r2SCAN run on NbTi3Si8 [Cm, monoclinic] finished: heat of formation = -0.52 eV/atom
vdW-DF3-opt1 run on SnCdK2S3Se [Cm, monoclinic] finished: computed band gap E_g = 1.16 eV